First-principles data

FeMg2 (Cmcm) by DFT (PBEsol) => ΔE<sub>f</sub> 0.2 eV atom⁻¹